Computed values

Calculations on tetragonal CuCd2InS4 (I-42m) with r²SCAN+rVV10 yield a net magnetic moment of 0.00 μB per atom.
Calculations on AgCuZnSiTe4 (Pc) with HSE06 hybrid DFT yield a net magnetic moment of 0.00 μB per atom.
Calculations on Ba3ZrNb5O12 (P4/nmm) with r2SCAN meta-GGA yield a net magnetic moment of 0.00 μB per atom.
With r²SCAN+rVV10, we obtain for tetragonal LaCoSb2 (P4/nmm) a net magnetic moment of 0.00 μB per atom.